DFT results

In on Hf's site near the interface of amorphous HfO2 on amorphous In3GaZn2O8, 2.1 Å into the amorphous HfO2 from interface 2, at a site bonded to 7 O / HISS (remark: one site in one model; a metastable level in HSE06; involves a charge at which the stack's own anions bond to each other; the same calculation in HSE06 missed its lab check) / (+1/0) charge transition level above the VBM of amorphous In3GaZn2O8: 2.27 eV
N-decorated O vacancy near the interface of amorphous Al2O3 on amorphous In3GaZn2O8, at a depth of 0.4 Å in amorphous Al2O3 from interface 2 / r2SCAN (remark: one site in one model; includes a wider rearrangement of the stack; an unsure charge correction; the same calculation in HSE06 missed its lab check) / (+5/+4) charge transition level above the VBM of amorphous In3GaZn2O8: 0.29 eV